Simulation summary

CrNi15Cu4 (P4/mmm); DFT-r2SCAN; magnetization 0.41 T; spin polarization ratio at the Fermi level -51 %
CuMgZn2S4 (I-42m); DFT-r2SCAN; magnetization 0.059 T; spin polarization ratio at the Fermi level -58 %
Zr6FeTe2 (P-62m); DFT-r2SCAN; magnetization 0.080 T; spin polarization ratio at the Fermi level -4 %
RbNiUSe3 (Cmcm); r²SCAN+rVV10; magnetization 0.073 T; spin polarization ratio at the Fermi level 100 %
SrNp2N4 (I41/amd); DFT-r2SCAN; magnetization 0.38 T
NiAu2ScO6 (C2/c); r²SCAN+U; magnetization 0.094 T; spin polarization ratio at the Fermi level 100 %
Li7Co3Mn2O12 (C2/m); r²SCAN+U; magnetization 0.36 T
Tl4MnIn3S8 (R-3m); DFT-r2SCAN; magnetization 0.13 T; spin polarization ratio at the Fermi level 80 %
PbNp(PO4)2 (R-3); r²SCAN+U; magnetization 0.22 T
LiPuO2 (P21/c); DFT-r2SCAN; magnetization 1.02 T
BaFeNpO5 (C2/c); r²SCAN+U; magnetization 0.45 T
CsK2TiBr6 (P1); r²SCAN+U+rVV10; magnetization 0.031 T